low quartz SiO2(0001) with 9.7 F per square nanometre, etch step (*O)SiF3 + Cl(g) → *O• + SiClF3(g) (Cl• breaking the last Si-O back bond, from the Si side; once the site has reacted with 1 HF), 1.44 nm² surface cell
functional: rev-vdW-DF2//r²SCAN+rVV10
remark: r2SCAN+rVV10 missed its lab check on barriers; semilocal DFT tends to lower or remove radicals' barriers
E(TS) − E(adsorbed state): 1.13 eV
reverse reaction barrier with the products still adsorbed: 0.16 eV
max_(i<j) (E_j − E_i) along the reaction path, including desorption: 1.32 eV